Computed values

DFT (PBEsol) run on Pb₂SeSO₆, 2D slab (remark: doubtful: the cell and its end members may not have kept one structure) finished: energy of mixing from PbSeO3 and PbSO3 as such sheets = 1.757 meV/atom